Q: What does r2SCAN+rVV10 give for zinc blende GaN co-doped with 16.7% Be and 16.7% Si on the cation sites (stress-free, one quasi-random Ga32Be8Si8N48 cell)?
A: The mean Bader charge of Ga is 1.65 e, the mean Bader charge of Si is 3.15 e, the mean Bader charge of Be is 1.73 e and the mean Bader charge of N is -1.91 e.

Q: What does r2SCAN+rVV10 give for GaN, layered hexagonal, buckling suppressed by constraint, cation-site dopants Zn (4.17%) and Sn (4.17%) (stress-free, one quasi-random Ga44Zn2Sn2N48 cell)?
A: The mean Bader charge of Ga is 1.70 e, the mean Bader charge of Zn is 1.14 e, the mean Bader charge of Sn is 2.16 e and the mean Bader charge of N is -1.70 e.

Q: What does r2SCAN+rVV10 give for magnesium- and molybdenum-codoped wurtzite GaN, with 37.5% and 12.5% of cation sites occupied, respectively (stress-free, one quasi-random Ga24Mg18Mo6N48 cell)?
A: The mean Bader charge of Ga is 1.64 e, the mean Bader charge of Mg is 1.69 e, the mean Bader charge of Mo is 2.22 e and the mean Bader charge of N is -1.73 e.

Task: estimate the r2SCAN+rVV10 result for calcium- and germanium-codoped wurtzite GaN, with 4.17% and 4.17% of cation sites occupied, respectively (stress-free, one quasi-random Ga44Ca2Ge2N48 cell).
Answer: mean Bader charge of Ga 1.66 e, mean Bader charge of Ca 1.44 e, mean Bader charge of Ge 2.07 e and mean Bader charge of N -1.67 e